Calculations on InLa2Pd9 (Cmmm) with r²SCAN yield an avg. Bader vol. (La) of 21.3 Å^3, an avg. Bader vol. (Pd) of 18.5 Å^3 and an avg. Bader vol. (In) of 17.8 Å^3. With r²SCAN+rVV10, we obtain for AsSn5Te4 (I4) an avg. Bader vol. (Sn) of 25.1 Å^3, an avg. Bader vol. (As) of 28.9 Å^3 and an avg. Bader vol. (Te) of 36.3 Å^3. Calculations on CGeMo2 (P63/mmc) with r²SCAN yield an avg. Bader vol. (Mo) of 13.1 Å^3, an avg. Bader vol. (Ge) of 17.4 Å^3 and an avg. Bader vol. (C) of 9.4 Å^3. With r²SCAN, we obtain for MgPt4Zn8 (I4/mmm) an avg. Bader vol. (Mg) of 7.1 Å^3, an avg. Bader vol. (Pt) of 21.4 Å^3 and an avg. Bader vol. (Zn) of 13.9 Å^3. With r²SCAN+U, we obtain for Na5O14V7 (P1) an avg. Bader vol. (Na) of 8.0 Å^3, an avg. Bader vol. (V) of 7.6 Å^3 and an avg. Bader vol. (O) of 14.0 Å^3. Calculations on CeCrN6P2 (C2/c) with r²SCAN yield an avg. Bader vol. (Ce) of 15.5 Å^3, an avg. Bader vol. (Cr) of 7.4 Å^3, an avg. Bader vol. (P) of 3.4 Å^3 and an avg. Bader vol. (N) of 12.7 Å^3. With r²SCAN+rVV10, we obtain for Tl2AgBiBr6 (P21/c) an avg. Bader vol. (Tl) of 31.1 Å^3, an avg. Bader vol. (Ag) of 19.5 Å^3, an avg. Bader vol. (Bi) of 21.9 Å^3 and an avg. Bader vol. (Br) of 35.7 Å^3. Calculations on BaO6TaV (P3) with r²SCAN yield an avg. Bader vol. (Ba) of 25.4 Å^3, an avg. Bader vol. (Ta) of 9.4 Å^3, an avg. Bader vol. (V) of 6.4 Å^3 and an avg. Bader vol. (O) of 15.3 Å^3.